Relaxed structures from a DFT study of interstitial H in amorphous In-Hf oxide (In:Hf = 5:1)

They can include metastable forms and reference structures, such as a clean host or a free molecule. Learned potentials proposed many of the starting structures, and made any amorphous part.

A periodic cell (HHf10In50O95, charge -1), relaxed in r2SCAN:
156
Lattice="12.5342 0 0 0 12.5342 0 0 0 12.5342" pbc="T T T"
O 3.386 9.307 0.133
In 2.185 11.291 0.078
O 11.719 4.906 0.264
In 11.525 9.282 0.265
Hf 5.213 9.953 0.313
O 12.302 11.263 0.292
O 9.11 0.058 0.461
In 1.651 5.054 0.541
In 8.245 10.773 0.506
O 10.592 7.343 0.55
In 5.363 0.646 0.782
O 0.811 8.439 0.781
O 8.267 5.804 0.947
O 1.302 0.574 1.07
O 4.032 11.599 1.138
O 4.129 2.311 1.276
O 5.736 8.205 1.317
O 10.277 3.021 1.474
O 8.511 9.059 1.663
In 4.154 6.954 1.816
In 8.753 1.581 1.857
O 0.989 3.374 2.003
O 3.324 4.98 2.002
O 6.876 0.601 2.099
In 5.254 3.891 2.103
In 11.261 5.938 2.069
O 0.872 6.215 2.272
Hf 12.444 11.82 2.288
O 10.915 0.503 2.366
In 2.412 1.724 2.478
O 11.585 9.91 2.491
In 11.84 2.325 2.64
O 7.413 3.439 2.617
O 1.648 10.552 2.555
O 5.832 5.837 2.838
Hf 0.877 8.531 2.766
O 5.729 10.491 2.772
Hf 8.05 5.38 2.873
O 2.917 8.131 3.001
In 6.748 8.671 3.184
In 3.639 10.993 3.182
O 9.989 4.949 3.428
In 1.845 4.836 3.548
O 11.539 7.525 3.453
In 9.901 8.959 3.452
O 0.79 0.652 3.625
O 3.615 0.492 3.779
O 8.314 7.331 3.794
O 8.514 1.043 3.943
In 6.939 11.998 3.878
O 8.314 10.235 4.13
O 2.508 3.003 4.28
O 5.147 3.482 4.339
O 11.563 2.327 4.757
In 7.215 2.788 4.766
O 5.403 7.876 4.794
O 1.019 8.677 4.89
O 5.999 1.056 4.997
O 7.364 5.058 4.95
In 5.237 5.579 5.006
O 11.287 11.848 5.048
O 3.056 5.917 5.094
In 3.091 8.138 5.126
Hf 4.028 1.915 5.227
O 0.307 5.022 5.174
O 3.718 10.26 5.174
In 10.746 4.169 5.41
In 9.853 0.951 5.46
In 12.109 7.159 5.544
Hf 0.217 0.681 5.557
O 10.411 8.927 5.575
O 9.037 2.948 5.858
In 8.255 6.645 5.946
O 6.562 11.032 5.888
O 10.286 6.109 6.088
O 2.057 1.176 6.179
In 8.578 10.236 6.279
In 11.83 10.223 6.402
In 1.961 4.532 6.473
In 5.612 9.259 6.471
O 0.906 11.492 6.603
In 2.982 11.601 6.55
O 8.529 0.005 6.843
O 4.324 0.62 6.949
O 3.623 3.275 6.864
O 7.545 8.356 6.879
In 6.41 0.352 7.062
O 6.683 2.58 7.131
O 5.348 5.536 7.133
O 11.359 1.002 7.176
H 10.245 8.284 7.185
O 3.774 8.386 7.156
O 10.621 3.925 7.686
O 10.093 10.545 7.715
O 1.02 3.382 8.043
In 8.498 3.361 7.969
O 8.232 5.756 8.036
In 2.463 1.831 8.132
O 10.223 7.969 8.112
O 2.101 5.785 8.152
In 0.76 7.622 8.217
In 5.305 3.686 8.283
In 10.311 5.872 8.316
In 4.014 6.586 8.339
O 12.444 9.583 8.399
O 5.76 10.148 8.416
In 9.81 12.454 8.55
In 11.722 2.427 8.714
O 2.969 11.395 8.654
O 6.307 0.135 9.205
In 7.554 7.519 9.156
O 9.552 1.907 9.25
O 12.079 6.132 9.315
In 3.897 9.52 9.263
In 0.844 11.304 9.291
O 0.886 0.954 9.391
O 4.03 2.205 9.423
O 8.29 9.498 9.365
O 2.496 7.981 9.53
O 5.336 7.676 9.58
O 7.128 3.46 9.704
Hf 10.429 9.379 9.658
In 1.236 4.736 9.822
O 4.357 4.892 9.858
O 11.264 11.478 9.872
In 4.359 0.154 10.044
Hf 6.891 10.727 10.1
O 8.522 12.072 10.29
In 7.611 1.472 10.542
O 12.228 3.429 10.504
O 9.575 7.526 10.517
O 11.925 8.428 10.822
O 4.81 10.64 10.799
O 9.877 4.894 10.885
O 1.654 10.277 10.895
O 7.181 6.473 11.043
In 5.115 6.311 11.264
Hf 11.291 6.434 11.283
O 2.858 0.471 11.432
In 4.293 3.175 11.391
O 0.948 6.181 11.421
In 1.115 1.644 11.524
O 5.645 1.551 11.466
O 2.207 3.551 11.56
In 7.733 4.537 11.601
In 1.919 8.178 11.56
O 7.023 9.287 11.755
O 9.873 10.066 11.764
In 10.679 12.178 11.757
O 11.589 1.49 11.916
O 8.608 2.671 12.044
Hf 10.654 3.306 12.004
O 6.475 11.602 12.301
O 3.414 6.612 12.372
In 8.407 7.695 12.433
O 5.658 4.452 12.453

A periodic cell (HHf10In50O95, charge -1), relaxed in HSE06:
156
Lattice="12.5342 0 0 0 12.5342 0 0 0 12.5342" pbc="T T T"
O 3.396 9.312 0.14
In 2.235 11.277 0.114
In 11.547 9.277 0.246
O 11.711 4.91 0.283
Hf 5.224 9.943 0.299
O 12.286 11.258 0.294
O 9.104 0.061 0.43
In 8.254 10.774 0.48
In 1.607 5.017 0.558
O 10.593 7.355 0.553
In 5.398 0.64 0.785
O 0.806 8.402 0.768
O 8.247 5.82 0.954
O 1.34 0.54 1.068
O 4.081 11.589 1.155
O 4.156 2.276 1.319
O 5.738 8.233 1.355
O 10.268 2.986 1.479
O 8.52 9.087 1.659
In 4.171 6.939 1.796
In 8.787 1.532 1.88
O 0.982 3.344 1.999
O 3.303 4.974 1.976
O 6.917 0.562 2.088
In 5.24 3.885 2.104
In 11.256 5.964 2.074
O 10.923 0.477 2.338
O 0.86 6.183 2.288
Hf 12.466 11.807 2.265
In 2.417 1.712 2.478
O 11.616 9.906 2.501
O 1.679 10.543 2.54
In 11.835 2.303 2.638
O 7.392 3.448 2.631
O 5.808 5.818 2.831
Hf 0.9 8.518 2.76
O 5.745 10.509 2.848
Hf 8.034 5.384 2.876
O 2.946 8.108 2.971
In 6.762 8.693 3.194
In 3.661 10.99 3.205
O 9.984 4.964 3.409
O 11.536 7.537 3.457
In 9.92 8.978 3.46
O 0.756 0.677 3.596
In 1.856 4.825 3.557
O 3.577 0.473 3.809
O 8.314 7.346 3.782
In 6.952 12.006 3.895
O 8.512 1.056 3.96
O 8.338 10.239 4.142
O 2.514 2.985 4.253
O 5.144 3.479 4.354
O 11.527 2.345 4.739
In 7.203 2.792 4.756
O 5.422 7.865 4.797
O 1.095 8.544 4.841
O 5.994 1.063 4.992
O 7.36 5.086 4.951
In 5.239 5.565 5.009
O 3.072 5.891 5.093
In 3.144 8.113 5.096
O 11.191 11.905 5.108
Hf 4.01 1.913 5.233
O 0.323 5.025 5.197
O 3.747 10.242 5.187
In 10.736 4.188 5.386
Hf 0.202 0.681 5.53
In 9.828 0.993 5.498
In 12.129 7.183 5.552
O 10.453 8.958 5.586
O 9.016 2.982 5.855
In 8.26 6.669 5.929
O 6.586 11.042 5.902
O 10.29 6.127 6.06
O 2.012 1.188 6.226
In 8.581 10.249 6.275
O 0.943 11.416 6.266
In 1.956 4.563 6.506
In 5.625 9.265 6.456
In 11.782 10.297 6.452
In 2.966 11.587 6.538
O 7.563 8.378 6.842
O 8.519 0.04 6.869
O 4.307 0.594 6.924
O 3.594 3.27 6.866
In 6.396 0.36 7.057
O 6.677 2.579 7.139
O 5.33 5.505 7.129
O 3.802 8.361 7.141
O 11.393 1.013 7.202
H 10.265 8.319 7.206
O 10.604 3.942 7.672
O 10.054 10.562 7.744
In 8.49 3.373 7.968
O 8.261 5.795 8.033
In 2.432 1.844 8.145
O 1.016 3.406 8.076
O 10.263 7.995 8.127
O 2.105 5.8 8.182
In 0.744 7.67 8.23
In 5.29 3.668 8.269
In 10.343 5.899 8.256
In 4.019 6.578 8.318
O 12.486 9.679 8.388
O 5.751 10.135 8.403
O 2.916 11.359 8.637
In 9.799 12.474 8.563
In 11.709 2.455 8.709
O 6.269 0.126 9.193
O 9.547 1.922 9.231
In 7.566 7.498 9.187
In 3.906 9.507 9.223
O 12.064 6.146 9.325
O 0.892 0.949 9.416
O 4.015 2.182 9.413
O 8.266 9.477 9.372
In 0.843 11.309 9.415
O 2.483 8.018 9.535
O 5.345 7.639 9.558
O 7.128 3.459 9.693
Hf 10.392 9.4 9.687
In 1.206 4.75 9.831
O 4.367 4.86 9.846
O 11.241 11.505 9.896
In 4.345 0.141 10.038
Hf 6.872 10.725 10.088
O 8.481 12.083 10.26
In 7.596 1.48 10.529
O 12.194 3.449 10.494
O 9.551 7.54 10.542
O 11.897 8.434 10.8
O 4.8 10.62 10.778
O 9.864 4.912 10.936
O 1.616 10.264 10.98
O 7.173 6.458 11.056
In 5.121 6.276 11.232
Hf 11.273 6.44 11.286
O 2.852 0.431 11.419
In 4.294 3.17 11.365
O 0.957 6.166 11.436
O 5.633 1.542 11.466
In 1.137 1.628 11.532
O 2.205 3.527 11.565
In 7.733 4.532 11.608
In 1.959 8.159 11.579
O 7.022 9.276 11.755
O 9.884 10.081 11.768
In 10.702 12.2 11.784
O 11.625 1.504 11.931
O 8.611 2.675 12.01
Hf 10.652 3.31 12.013
O 6.477 11.586 12.286
O 5.651 4.426 12.439
O 3.462 6.63 12.353
In 8.401 7.694 12.451

A periodic cell (HHf10In50O95, charge -1), relaxed in r2SCAN:
156
Lattice="12.5342 0 0 0 12.5342 0 0 0 12.5342" pbc="T T T"
In 2.241 11.261 0.105
O 3.439 9.248 0.184
In 11.546 9.28 0.186
O 12.326 11.267 0.191
O 11.716 4.892 0.292
O 9.086 0.071 0.445
Hf 5.243 9.931 0.352
In 8.242 10.782 0.544
In 1.637 5.01 0.559
O 10.626 7.35 0.567
O 0.828 8.45 0.73
In 5.392 0.637 0.772
O 1.322 0.581 1.035
O 8.256 5.809 0.956
O 4.064 11.604 1.141
O 4.14 2.284 1.286
O 5.774 8.174 1.344
O 10.264 3.005 1.496
O 8.518 9.054 1.667
In 4.193 6.909 1.814
In 8.75 1.568 1.871
O 0.974 3.368 2.016
O 3.316 4.945 2.026
O 6.892 0.561 2.101
In 5.253 3.869 2.112
In 11.272 5.955 2.091
Hf 12.47 11.817 2.175
O 10.915 0.451 2.331
O 0.886 6.221 2.258
O 11.627 9.908 2.421
In 2.411 1.734 2.471
O 1.696 10.549 2.452
In 11.821 2.298 2.649
O 7.404 3.435 2.625
Hf 0.91 8.478 2.675
O 5.734 10.479 2.746
Hf 8.052 5.377 2.879
O 5.828 5.808 2.852
O 2.919 8.055 2.991
In 6.774 8.677 3.197
In 3.655 11.006 3.187
O 9.997 4.963 3.427
In 9.936 9.005 3.4
O 0.743 0.688 3.541
O 11.627 7.557 3.489
In 1.831 4.822 3.572
O 3.567 0.487 3.805
O 8.338 7.331 3.781
In 6.95 11.999 3.896
O 8.508 1.078 3.965
O 8.291 10.236 4.094
O 2.474 2.964 4.306
O 5.132 3.464 4.356
O 11.533 2.322 4.757
In 7.209 2.792 4.782
O 5.445 7.858 4.812
O 1.178 8.863 4.81
O 5.989 1.055 4.993
O 7.356 5.066 4.959
In 5.237 5.546 5.028
O 3.062 5.908 5.1
In 3.218 8.102 5.092
H 1.194 9.828 5.102
Hf 4.013 1.907 5.244
O 0.3 5.014 5.177
O 3.802 10.249 5.166
O 11.119 11.905 5.151
In 10.768 4.198 5.419
Hf 0.187 0.63 5.462
In 9.812 1.019 5.53
O 10.43 9.039 5.471
In 11.998 7.298 5.637
O 1 11.244 5.778
O 9.033 3.005 5.884
In 8.242 6.684 5.92
O 6.603 11.039 5.909
O 10.249 6.136 6.06
In 8.607 10.203 6.247
O 1.946 1.083 6.301
In 1.914 4.546 6.499
In 5.614 9.292 6.495
In 11.719 10.324 6.504
In 2.931 11.577 6.528
O 8.517 0.043 6.89
O 4.307 0.596 6.917
O 3.576 3.259 6.868
O 7.542 8.373 6.877
In 6.401 0.363 7.069
O 6.673 2.602 7.133
O 3.771 8.402 7.144
O 11.429 0.973 7.23
O 5.309 5.543 7.16
O 10.608 3.997 7.715
O 10.023 10.534 7.779
In 8.492 3.421 7.991
O 8.239 5.816 8.035
O 1.024 3.394 8.095
O 2 5.856 8.122
O 0.377 9.83 8.137
In 2.431 1.818 8.173
O 10.721 8.038 8.205
In 5.271 3.685 8.283
In 10.324 6.006 8.266
In 3.927 6.603 8.325
In 0.587 7.722 8.352
O 5.715 10.143 8.448
O 2.929 11.447 8.632
In 9.825 12.47 8.565
In 11.704 2.471 8.724
O 6.309 0.127 9.213
In 7.424 7.467 9.155
O 9.539 1.925 9.254
In 3.822 9.554 9.274
O 0.858 0.966 9.446
O 4.03 2.19 9.421
O 12.077 6.049 9.369
O 8.216 9.409 9.374
O 2.475 7.969 9.537
In 0.863 11.349 9.484
O 5.279 7.648 9.58
O 7.111 3.477 9.706
Hf 10.296 9.31 9.655
In 1.24 4.744 9.836
O 4.273 4.873 9.849
O 11.267 11.403 9.87
In 4.362 0.149 10.047
Hf 6.864 10.711 10.12
O 8.53 12.046 10.282
In 7.615 1.469 10.533
O 12.227 3.417 10.546
O 9.54 7.494 10.57
O 11.929 8.429 10.753
O 4.793 10.637 10.816
O 9.856 4.878 10.946
O 1.767 10.216 10.925
O 7.144 6.451 11.051
In 5.088 6.264 11.244
Hf 11.276 6.401 11.292
O 2.832 0.432 11.404
In 4.278 3.154 11.395
O 5.643 1.544 11.46
In 1.092 1.637 11.549
O 0.954 6.17 11.456
O 2.204 3.525 11.584
In 7.729 4.528 11.622
In 1.998 8.113 11.582
In 10.629 12.16 11.72
O 6.999 9.269 11.77
O 9.834 10.049 11.805
O 11.553 1.461 11.924
Hf 10.646 3.291 12.027
O 8.589 2.655 12.055
O 6.49 11.592 12.281
O 3.422 6.563 12.392
In 8.389 7.692 12.443
O 5.643 4.43 12.455

A periodic cell (HHf10In50O95, charge -1), relaxed in HSE06:
156
Lattice="12.5342 0 0 0 12.5342 0 0 0 12.5342" pbc="T T T"
In 2.271 11.266 0.099
O 3.424 9.278 0.171
In 11.556 9.276 0.188
O 12.326 11.256 0.209
O 11.711 4.891 0.303
Hf 5.238 9.933 0.333
O 9.11 0.055 0.426
In 8.255 10.776 0.501
In 1.611 4.989 0.567
O 10.632 7.353 0.587
O 0.828 8.428 0.733
In 5.419 0.637 0.776
O 1.353 0.551 1.041
O 8.234 5.82 0.96
O 4.092 11.601 1.146
O 4.167 2.262 1.321
O 5.747 8.216 1.386
O 10.262 2.97 1.499
O 8.522 9.076 1.658
In 4.192 6.905 1.807
In 8.796 1.51 1.886
O 0.973 3.343 2.012
O 3.299 4.945 2
O 6.93 0.543 2.087
In 5.245 3.871 2.11
In 11.276 5.968 2.099
Hf 12.496 11.804 2.18
O 10.934 0.436 2.327
O 0.874 6.192 2.27
O 11.638 9.902 2.428
In 2.42 1.722 2.469
O 1.713 10.536 2.47
In 11.828 2.281 2.648
O 7.388 3.452 2.641
Hf 0.919 8.476 2.678
O 5.802 5.804 2.845
O 5.739 10.509 2.819
Hf 8.039 5.386 2.883
O 2.913 8.022 2.993
In 6.778 8.705 3.206
In 3.668 11.018 3.2
O 9.993 4.979 3.412
In 9.941 9.014 3.401
O 0.74 0.686 3.547
O 11.636 7.564 3.501
In 1.84 4.81 3.573
O 3.562 0.482 3.814
O 8.332 7.349 3.772
In 6.962 12.007 3.902
O 8.518 1.075 3.971
O 8.308 10.239 4.102
O 2.496 2.955 4.271
O 5.138 3.474 4.367
O 11.516 2.326 4.747
In 7.208 2.8 4.764
O 5.442 7.867 4.807
O 1.199 8.852 4.816
O 6.001 1.066 4.983
O 7.348 5.097 4.958
In 5.231 5.548 5.026
O 3.06 5.905 5.099
In 3.234 8.102 5.084
H 1.201 9.806 5.109
Hf 4.016 1.913 5.238
O 0.315 4.983 5.183
O 3.787 10.253 5.178
O 11.105 11.928 5.182
In 10.765 4.204 5.402
Hf 0.176 0.635 5.468
In 9.803 1.036 5.546
O 10.456 9.056 5.467
In 11.989 7.32 5.645
O 0.982 11.25 5.803
O 9.021 3.023 5.87
In 8.249 6.695 5.914
O 6.622 11.045 5.92
O 10.251 6.136 6.045
In 8.61 10.195 6.241
O 1.936 1.084 6.313
In 1.909 4.575 6.519
In 5.621 9.298 6.482
In 11.706 10.347 6.522
In 2.92 11.59 6.523
O 7.548 8.387 6.834
O 8.512 0.082 6.904
O 4.309 0.588 6.89
O 3.548 3.26 6.861
In 6.398 0.371 7.058
O 6.667 2.606 7.134
O 5.282 5.52 7.149
O 3.792 8.383 7.133
O 11.427 0.998 7.234
O 10.585 4.003 7.707
O 10.001 10.545 7.778
In 8.486 3.409 7.982
O 8.249 5.846 8.036
O 1.01 3.409 8.105
In 2.408 1.841 8.168
O 2.016 5.85 8.156
In 10.332 6.008 8.242
O 10.684 8.034 8.226
O 0.331 9.832 8.163
In 5.26 3.675 8.265
In 3.935 6.6 8.315
In 0.579 7.727 8.343
O 5.713 10.118 8.438
O 2.927 11.421 8.62
In 9.809 12.472 8.571
In 11.689 2.486 8.714
O 6.279 0.116 9.195
O 9.536 1.924 9.236
In 7.437 7.455 9.184
In 3.834 9.543 9.245
O 0.875 0.959 9.448
O 4.018 2.175 9.402
O 12.065 6.064 9.376
O 8.205 9.393 9.378
O 2.468 7.996 9.534
In 0.86 11.346 9.484
O 5.29 7.614 9.567
O 7.12 3.468 9.693
Hf 10.287 9.31 9.67
In 1.207 4.749 9.844
O 4.298 4.846 9.841
O 11.255 11.432 9.87
In 4.349 0.14 10.029
Hf 6.852 10.708 10.105
O 8.493 12.053 10.261
In 7.603 1.472 10.518
O 12.203 3.42 10.53
O 9.53 7.508 10.613
O 11.915 8.426 10.765
O 4.79 10.624 10.797
O 1.725 10.234 10.947
O 9.853 4.89 10.977
O 7.139 6.437 11.061
In 5.092 6.234 11.226
Hf 11.266 6.412 11.305
O 2.844 0.429 11.399
In 4.282 3.145 11.368
O 5.636 1.533 11.456
In 1.112 1.627 11.54
O 0.966 6.159 11.465
O 2.205 3.511 11.582
In 7.73 4.52 11.619
In 2.006 8.121 11.582
In 10.674 12.167 11.736
O 6.998 9.26 11.771
O 9.859 10.065 11.799
O 11.592 1.469 11.937
O 8.598 2.657 12.021
Hf 10.647 3.29 12.033
O 6.489 11.578 12.278
O 5.638 4.406 12.439
O 3.461 6.599 12.378
In 8.382 7.686 12.461
